Calculated properties

At the HSE06 level, an O vacancy in amorphous Sn-Zn oxide (Sn:Zn = 1:1) (mean over 11 sites with 2 Sn + 1 Zn around the O site) (remark: a learned potential made the glass; probably too shallow; leaves out levels buried in the valence band; some of its traps are shallow in r2SCAN, and may ionise in a larger cell) shows a filled Kohn-Sham defect level relative to the conduction band minimum (charge 0) of -1.34 eV.
At the PBEsol on HSE06 geometries level, a Rh-on-Ga substitution in hexagonal gallium(III) nitride (charge +1, spin 1/2, about C1 symmetry, nucleus: Rh with 4 N at 1.95 to 2.00 Å, part of the defect and with the most spin) (remark: transition-metal guests' couplings missed their lab check; the orbital term is left out, and may be large) shows an isotropic ¹⁰³Rh hyperfine coupling a of 20.6 MHz and an axial ¹⁰³Rh hyperfine coupling b (A∥ = a + 2b) of 20.1 MHz.
At the HSE06 on r²SCAN geometries level, a Ga atom (bonded to 4 O; 3.67 Å from the defect) at an O vacancy holding one H (charge -1; as H on metal; the missing O was bonded to 3 Ga; nearest metals Ga at 1.5 Å, Ga at 1.8 Å, Ga at 2.2 Å, Ga at 3.3 Å and Ga at 3.4 Å) in amorphous Ga2O3 (remark: such values missed their lab check; a learned potential made the glass; metals trap two of the electrons) shows a quadrupole coupling C_Q of ⁷¹Ga of -13.9 MHz.
According to transition-state theory on r²SCAN+rVV10, the reaction N-H* + Al(OMe)3 → N-Al(OMe)2* + MeOH (first ligand exchange) on β-Si3N4(0001) with 6.0 NH2 and 6.0 NH per nm² (1.50 nm² cell) (remark: this method missed its lab check on barriers; a higher saddle may lie on the way; a lower path may exist) has a log10 of the rate constant of crossing the barrier in s⁻¹ (from the adsorbed state, 100 °C) of -7.1, a log10 of the rate constant of crossing the barrier in s⁻¹ (from the adsorbed state, 200 °C) of -3.3, a log10 of the rate constant of crossing the barrier in s⁻¹ (from the adsorbed state, 300 °C) of -0.8 and a log10 of the rate constant of crossing the barrier in s⁻¹ (from the adsorbed state, 400 °C) of 1.0.
At the LAK on r²SCAN geometries level, an O atom (bonded to 2 In and 2 Ga; 2.57 Å from the defect) at an O vacancy with one H 2.1 Å away (charge -1; as H on metal; the missing O was bonded to 2 Ga and 1 Zn; the metals nearest to the vacant site are Ga at 1.6 Å, Zn at 1.9 Å, Ga at 1.9 Å, Ga at 2.7 Å and Zn at 3.4 Å) in amorphous In-Ga-Zn oxide (In:Ga:Zn = 2:1:1) (remark: such values missed their lab check; a learned potential made the glass; it may ionize in a larger cell; metals trap two of the electrons, and in HSE06 such forms are almost never as stable as charge +1) shows a quadrupole coupling C_Q of ¹⁷O of -2.20 MHz.
At the HSE06 ΔSCF on r²SCAN geometries level, a Te monovacancy in zinc-blende cadmium telluride (charge 0, atom: Cd with 1 Cd at 2.82 Å and 3 Te at 2.99 to 3.14 Å, 2.0 Å from the defect) (remark: such values missed their lab check, which had only other elements) shows a core-level Cd 3d binding-energy shift (relative to the perfect crystal) of -0.27 eV.
According to r2SCAN, an O-vacancy defect near the HfO2(100) (orthorhombic)/SiO2 (amorphous) interface (5.8 Å into the orthorhombic HfO2 from interface 1, at a site bonded to 3 Hf) (remark: one site in one model; the same calculation in HSE06 missed its lab check) has a transition level above valence band of orthorhombic HfO2 (+2/+1) of 2.87 eV, a transition level above valence band of orthorhombic HfO2 (+1/0) of 3.36 eV, a transition level above valence band of orthorhombic HfO2 (0/-1) of 4.45 eV and a transition level above valence band of orthorhombic HfO2 (-1/-2) of 4.52 eV.
At the TASK on r²SCAN geometries level, the monoclinic β polymorph of Ga2O3 (C2/m) with Ga-site V doping (site fraction 4.17%, dopant density 1.6×10²¹/cm³) (periodic array of neutral dopants, site beside 6 O, at the undoped r2SCAN lattice, site symmetry m, no spin-orbit coupling) (remark: not checked against measurements) shows a calculated mean energy of the third-lowest majority-spin V d level in the gap (above the valence band edge) of 3.51 eV, a calculated bottom of the third-lowest majority-spin V d level in the gap (above the valence band edge) of 3.49 eV, a calculated top of the third-lowest majority-spin V d level in the gap (above the valence band edge) of 3.52 eV, a filling of the third-lowest majority-spin V d level in the gap of 0.0 % and a share on V of the third-lowest majority-spin V d level in the gap of 89 %.
At the r2SCAN level, B in an interstitial position in niobium metal (Nb) (Im-3m) (most stable site, B next to 6 Nb) shows a shortest B-Nb distance of 2.14 Å and a distance of B from the nearest ideal Nb site of 1.66 Å.
According to LAK on r²SCAN geometries, an O atom (neighbours Ga at 1.84 Å (which has 4 O), Zn at 2.02 Å (5 O), Zn at 2.04 Å (4 O); 2.44 Å from the defect) at interstitial H (charge -1; as H on metal; nearest metals Zn at 1.7 Å, Ga at 2.0 Å, Zn at 2.0 Å, Ga at 3.1 Å and Zn at 3.2 Å) in a-In–Ga–Zn–O with cation ratio In:Ga:Zn = 2:1:2 (remark: such values missed their lab check; a learned potential made the glass; usually not the lowest form at this charge) has a quadrupole coupling C_Q of ¹⁷O of 4.51 MHz and a field-gradient asymmetry η of 0.07.
At the rev-vdW-DF2 level, the reaction Rh(cod)(Cp)* → Rh(Cp)* + cod* on Rh(111) precovered with 5.1 H per nm² (1.57 nm² cell, cod: 1,5-cyclooctadiene) (remark: this method missed its lab check on clean surfaces' barriers; DFT didn't follow the whole path) shows an activation barrier from the adsorbed reactant of 1.63 eV.
According to rev-vdW-DF2, the reaction SiH3N(CH3)2* → SiH2N(CH3)2* + H* on Si-terminated CoSi2(111) precovered with 0.7 iPr-dad per nm² (1.49 nm² cell, iPr-dad: 1,4-diisopropyl-1,4-diazabutadiene) (remark: this method missed its lab check on clean surfaces' barriers; any barrier to entering the layer is left out; the saddle is mainly another motion than the bond's breaking) has an energy of the transition state relative to the gas-phase reactant of -0.41 eV.
At the r²SCAN ΔSCF on HSE06 geometries level, an added F atom (bonded to 1 In at 2.11 Å, 1 Zn at 2.13 Å and 1 Hf at 2.72 Å; 0.9 Å into the amorphous InGaZnO4 from the interface) at an O vacancy with added F (charge +1; 0.9 Å into the amorphous InGaZnO4 from the interface) in a stack of a-HfO2 on a-InGaZnO4 (remark: atoms' shifts narrowly missed their lab check; one small model of the interface; includes a wider rearrangement of the stack) shows a core-level F 1s binding energy (from the valence band maximum of amorphous InGaZnO4, calibrated to one measured line) of 682.34 eV.
According to LC-ωPBE-D3(BJ)/SMD//B3LYP-D4, acid hydrolysis of the Si-O bond of Si(C6H5)(OH)2-OSiH3 by H3O⁺ in water (cluster model of a low-k film or silane monolayer) (3 further explicit waters, etchant at 1 mol/L, associative path) (remark: this method missed its lab check; probably too high, as the hydronium must stay beside the bond) has a Gibbs energy barrier at 25 °C (largest rise from the reactants or any minimum reached first) of 79.4 kJ/mol and a log10 of the Eyring rate per bond in s⁻¹ (25 °C, 1 mol/L of etchant) of -1.1.
At the optB88-vdW//rev-vdW-DF2 level, SiCl3I(ads) → SiCl2I(ads) + Cl(ads) on Si-terminated Mo5Si3(110) (remark: the same calculation in rev-vdW-DF2 missed its lab check; DFT didn't follow the whole path) shows an activation barrier from the adsorbed reactant of 0.16 eV and an energy of the transition state relative to the gas-phase reactant of -0.54 eV.
At the level of a mean-field microkinetic model on optB88-vdW//rev-vdW-DF2 (worse than guessing on published processes), thermal ALD of Cu on Cu(111) from Cu(hfac)2, then Si2H6 (doses: 10 Pa for 2 s then 100 Pa for 10 s, with 5 s purges, hfac: hexafluoroacetylacetonate) (remark: this model missed its lab check; the precursor already loosens a ligand as it lands; the model has no sink for the precursor's carbon, so any that stays limits growth; no growth of Cu, with solid Si favoured; that may be false, as this functional puts deposition too far uphill) shows a net Cu growth per cycle (100 °C) of 0.00 atoms/nm².
According to r²SCAN with semicore states, the 12 Ga atoms in a-In–Ga–Zn–O with cation ratio In:Ga:Zn = 4:1:1 (defect-free, quenched sample 6) (remark: such values missed their lab check; a learned potential made the glass) has a mean size of the quadrupole coupling C_Q of ⁷¹Ga (over all) of 19.3 MHz, a mean size of the quadrupole coupling C_Q of ⁷¹Ga (over the 9 bonded to 4 O) of 20.2 MHz and a mean size of the quadrupole coupling C_Q of ⁷¹Ga (over the 3 bonded to 5 O) of 16.6 MHz.
According to HSE06 on r²SCAN+rVV10 geometries, Mg+Mo co-substituted HfO2 with the tetragonal P42/nmc structure (cation-site fractions: 6.25% Mg, 6.25% Mo) (stress-free, one quasi-random Hf28Mg2Mo2O64 cell) (remark: not checked against measurements; the tetragonal cell is distorted, and is tetragonal only on average) has a calculated band gap (counting any defect levels) of 3.53 eV.
According to PBEsol on rescaled r²SCAN geometries, Cl in an interstitial position in tantalum mononitride (TaN) (P-6m2) (most stable site, Cl takes a site of N and pushes that atom out, Cl next to 6 Ta and 4 N, host N displaced off the lattice sites, Cl taken from HCl with release of H2) (remark: not checked against measurements; the small cell strains the interstitial, raising its energy) has a solution energy (without zero-point energy) of 9.82 eV and a solution energy (with zero-point energy from r2SCAN) of 9.86 eV.
According to RPBE//rev-vdW-DF2, the reaction Mo(CH2CHCH2)Cp(CO)2* + O* → MoCp(CO)2* + CH2CH(CH2)O* on Mo(110) precovered with 4.6 O per nm² (1.75 nm² cell) (remark: only an estimate, as no saddle converged; the clean surface's cell may differ in width; the clean surface's value is doubtful) has an energy of the transition state less that on the clean surface, both relative to the gas of 1.17 eV.
According to r2SCAN, a pair made of a Si-on-Al substitution and a Ga-on-Al substitution in theta-aluminum oxide (C2/m) (charge +1, C1 symmetry, atom: the defect's Si, with 4 O as neighbours) has an on-site force constant (stiffest axis, with all other atoms held) of 47.8 eV/Å², an on-site force constant (middle axis, with all other atoms held) of 44.5 eV/Å² and an on-site force constant (softest axis, with all other atoms held) of 38.4 eV/Å².
At the r²SCAN+rVV10 level, InMe3 adsorbed on AlN(0001), with OH on three in four of the top Al atoms and H2O on the rest (coverage 1.00 per nm², intact) (remark: the slab has an unscreened polarization field; the surface is metastable, as it has a lower form; a bond of the surface opens) shows a net Bader charge on the adsorbate of -0.03 e and a vacuum level shift on adsorption of 0.54 eV.
At the r²SCAN+rVV10 level, the reaction Al-O + H2O → Al-OH + H-O of one molecule with one Al-O bond in LaAlO3 (amorphous) (at one 1.71 Å bond picked for a low transition state, with the attacked Al bonded to 4 O, and the leaving O to 1 Al and 2 La at angles of 128° and 130° to the bond, with the molecule beside it, before it reacts) (remark: a learned potential made the glass; other bonds change too) shows a distance from the attacked Al to the leaving O of 1.74 Å, a distance from the attacked Al to the molecule's O of 3.12 Å, a distance from the molecule's O to the transferred H of 1.01 Å and a distance from the leaving O to the transferred H of 1.56 Å.
According to r²SCAN+rVV10, a Cu-on-Pb substitution in rock-salt lead(II) selenide has a distance from the Cu atom to its nearest neighbour, Se (charge -1) of 2.38 Å and a displacement of the Cu atom from the lattice site (charge -1) of 1.43 Å.
According to RPBE on rescaled r²SCAN geometries, a pair of substitutional tungsten (replacing ruthenium) and interstitial nitrogen atoms in ruthenium metal (Ru) (P6_3/mmc) (96-site supercell) (remark: not checked against measurements) has a binding energy (of the most stable configuration found, positive if they attract) of 0.309 eV.
According to ωB97M-V//ωB97X-D3(BJ), the gas-phase ligand-exchange reaction Ti(CH3)Cl3 + SiH2Cl2 → TiHCl3 + SiHCl2CH3 (remark: not checked against measurements) has a reaction enthalpy at 298 K of -2.2 kJ/mol, a Gibbs energy of reaction at 100 °C and 1 bar of -3.9 kJ/mol, a Gibbs energy of reaction at 200 °C and 1 bar of -4.4 kJ/mol, a Gibbs energy of reaction at 300 °C and 1 bar of -4.8 kJ/mol and a Gibbs energy of reaction at 400 °C and 1 bar of -5.2 kJ/mol.
At the r2SCAN level, a C vacancy with added H near the interface of nitrided SiO2 on the polar faces of 4H-SiC (3.8 Å into the 4H-SiC from interface 1, the Si face, (0001), of 4H-SiC against nitrided SiO2) (remark: one site in one model; the same calculation in HSE06 missed its lab check) shows a transition level above valence band of 4H-SiC (+3/+1) of 0.31 eV and a transition level above valence band of 4H-SiC (+1/0) of 1.50 eV.
At the r2SCAN level, an O atom (bonded to 1 In and 3 Zn; 2.91 Å from the defect) at an O vacancy with one H 2.5 Å away (charge -1; as H on metal; the missing O was bonded to 1 In and 3 Zn; the metals nearest to the vacant site are Zn at 1.5 Å, Zn at 1.7 Å, In at 2.1 Å, Zn at 2.1 Å and Zn at 3.1 Å) in amorphous InZnO_x (In/Zn = 1/3) (remark: such values missed their lab check; a learned potential made the glass; it may ionize in a larger cell; metals trap two of the electrons, and in HSE06 such forms are almost never as stable as charge +1) shows a quadrupole coupling C_Q of ¹⁷O of 3.92 MHz and a field-gradient asymmetry η of 0.25.
At the r2SCAN level, an O atom (bonded to 2 Ga and 1 Zn; 2.89 Å from the defect) at an O vacancy holding one H (charge +1; as H on metal; the missing O was bonded to 2 Ga and 2 Zn; nearest metals Ga at 2.2 Å, Zn at 2.4 Å, Ga at 2.4 Å, Zn at 2.6 Å and Ga at 3.5 Å) in amorphous GaZnO_x (Ga/Zn = 2/1) (remark: not checked against measurements; a learned potential made the glass; without the cell's charged background, about 0.2 eV higher per unit of positive charge; with the core hole its sign may differ) shows an initial-state O 1s binding-energy shift (relative to its element's mean in the defect-free film) of 0.05 eV and an initial-state O 1s binding-energy shift (relative to the same atom without the defect) of 0.02 eV.
At the PBEsol + harmonic transition-state theory on rescaled r²SCAN geometries and vibrations level, interstitial P (P_i) diffusion in Ni2Al3 (P-3m1) (at rest P takes a site of Al and pushes that atom out, in the fastest direction, within the (001) plane, under 1 bar each of PH3 and H2, as if the solution stayed dilute and no compound formed) (remark: not checked against measurements; one saddle of the network is mostly a move of host atoms, with an assumed prefactor; beyond the dilute limit, so only a formal value) shows a log10 of the permeability in atoms/(m s) (800 °C) of 17.1.
According to HSE06-D3(BJ)//r²SCAN+rVV10, the etch step (*Si)3Si(OH) + HF(g) + HF(g) → (*Si)2SiF(OH) + *SiH + HF(g) (HF breaking the Si-Si back bond, with a second HF as the proton's relay) on slab of Si(111) in which every first-layer atom is bonded to one OH (1.15 nm² cell) (remark: not checked against measurements) has a co-adsorption energy of both molecules before reaction (negative if bound) of -1.52 eV, a reaction energy (from the separated reactants to the separated products) of -0.40 eV, a reaction energy (from the separated reactants to the separated products, at the best site found) of -0.61 eV and a reaction energy (from the separated reactants to the adsorbed products, before desorption) of -0.84 eV.
According to DD-r²SCAN, a pair made of F in an interstitial position and a Si monovacancy in 4H-silicon carbide (on the hexagonal site of Si, net spin 1 μB at charge 0 and 2 μB at charge -1) (remark: the spin is unsure; may be a broken-symmetry spin state; such values missed their lab check) has a vertical emission energy if radiative (electron capture at charge 0) of 1.14 eV, a vertical photoionization energy (electron release from charge -1) of 1.85 eV, a vertical emission energy if radiative (hole capture at charge -1) of 1.65 eV and a vertical photoionization energy (hole release from charge 0) of 2.37 eV.